YScV2O8 (I-4m2), temperature: 300, mass of: Sc, mass: 88.9 by Boltzmann equation in r2SCAN+U, with Sc's mass set to 88.9 → relative coherence contribution to the lattice thermal conductivity at 300 K (BTE, r2SCAN+U, mass of one element modified) 24.00 %, relative contribution of four-phonon processes to the scattering of heat-carrying modes at 300 K, from the r²SCAN+U Boltzmann transport equation with the atomic mass of one element modified 16.0 %, phonon MFP at 50% κ<sub>L</sub> accumulation at 300 K from the r2SCAN+U BTE with the atomic mass of one element modified 4.4 nm, κ<sub>L</sub> along a at 300 K (r2SCAN+U BTE, one element's mass changed) 2.41 W/mK, r2SCAN+U phonon thermal conductivity in the b direction at 300 K from the Boltzmann transport equation with one element's atomic mass changed 2.41 W/mK, c-axis lattice thermal conductivity at 300 K from the Boltzmann transport equation in r2SCAN+U with the atomic mass of one element modified 2.70 W/mK
tetragonal CdCu<sub>2</sub>O<sub>4</sub> (I4<sub>1</sub>/a, tetragonal), temperature: 300, mass of: Cd, mass: 40.1 by Boltzmann equation in r2SCAN+U, with Cd's mass set to 40.1 → relative coherence contribution to the lattice thermal conductivity at 300 K (BTE, r2SCAN+U, mass of one element modified) 3.40 %, relative contribution of four-phonon processes to the scattering of heat-carrying modes at 300 K, from the r²SCAN+U Boltzmann transport equation with the atomic mass of one element modified 5.0 %, phonon MFP at 50% κ<sub>L</sub> accumulation at 300 K from the r2SCAN+U BTE with the atomic mass of one element modified 41.3 nm, κ<sub>L</sub> along a at 300 K (r2SCAN+U BTE, one element's mass changed) 10.75 W/mK, r2SCAN+U phonon thermal conductivity in the b direction at 300 K from the Boltzmann transport equation with one element's atomic mass changed 10.75 W/mK, c-axis lattice thermal conductivity at 300 K from the Boltzmann transport equation in r2SCAN+U with the atomic mass of one element modified 14.23 W/mK
monoclinic Ca<sub>2</sub>Ni<sub>3</sub>O<sub>8</sub> (C2/m, monoclinic), temperature: 300, mass of: Ca, mass: 65.4 by Boltzmann equation in r2SCAN+U, with Ca's mass set to 65.4 → relative coherence contribution to the lattice thermal conductivity at 300 K (BTE, r2SCAN+U, mass of one element modified) 1.19 %, relative contribution of four-phonon processes to the scattering of heat-carrying modes at 300 K, from the r²SCAN+U Boltzmann transport equation with the atomic mass of one element modified 2.5 %, phonon MFP at 50% κ<sub>L</sub> accumulation at 300 K from the r2SCAN+U BTE with the atomic mass of one element modified 70.4 nm, κ<sub>L</sub> along a at 300 K (r2SCAN+U BTE, one element's mass changed) 13.98 W/mK, r2SCAN+U phonon thermal conductivity in the b direction at 300 K from the Boltzmann transport equation with one element's atomic mass changed 17.59 W/mK, c-axis lattice thermal conductivity at 300 K from the Boltzmann transport equation in r2SCAN+U with the atomic mass of one element modified 20.00 W/mK
triclinic O<sub>12</sub>TeW<sub>3</sub> (P1, triclinic), temperature: 300, mass of: O, mass: 48.0 by Boltzmann equation in r2SCAN+U, with O's mass set to 48 → relative coherence contribution to the lattice thermal conductivity at 300 K (BTE, r2SCAN+U, mass of one element modified) 7.03 %, relative contribution of four-phonon processes to the scattering of heat-carrying modes at 300 K, from the r²SCAN+U Boltzmann transport equation with the atomic mass of one element modified 5.2 %, phonon MFP at 50% κ<sub>L</sub> accumulation at 300 K from the r2SCAN+U BTE with the atomic mass of one element modified 15.7 nm, κ<sub>L</sub> along a at 300 K (r2SCAN+U BTE, one element's mass changed) 6.07 W/mK, r2SCAN+U phonon thermal conductivity in the b direction at 300 K from the Boltzmann transport equation with one element's atomic mass changed 6.77 W/mK, c-axis lattice thermal conductivity at 300 K from the Boltzmann transport equation in r2SCAN+U with the atomic mass of one element modified 5.71 W/mK